formula  space group  case  functional  remark  axial ⁹¹Zr hyperfine coupling b (A∥ = a + 2b) [MHz]
HfZrO4  Pc  Co on Hf's site, polar orthorhombic phase, Hf and Zr in alternate (001) planes, charge -2, spin 3/2, about C1 symmetry, nucleus: Zr with 7 O at 1.98 to 2.29 Å, 3.6 Å from the atom with the most spin  r2SCAN on HSE06 geometries  hardly checked against measurements for such a metal; the isotropic part lacks core polarization; in a test radical the isotropic part was over 25% off the all-electron value  0.21